Computed values

* Mg2GeO4 (magnesium orthogermanate) (Pbam, orthorhombic): HSE06 hybrid DFT lattice parameter along the a axis 5.061 angstrom, unit cell dimension b 9.232 angstrom, unit-cell edge length c 2.898 angstrom
* Zn5S2SeTe2 (R3m), (11-20) surface, 4.0 Å film: HISS+SOC computed VBM–CBM gap 3.86 eV
* WMoSSe3 (Pmm2, orthorhombic), neutral molybdenum on the selenium site (Mo_Se) (site 2 of 3), 48-atom supercell, elemental reference states: optB88-vdW (remark: doubtful: it includes the strain energy of another functional's geometry) formation enthalpy 4.65 eV
* LaY2In6 (P6/mmm), neutral Y vacancy, 27-atom cell: r2SCAN meta-GGA average nearest-neighbor outward relaxation at the defect site -0.065 angstrom, largest displacement of a host atom 0.102 angstrom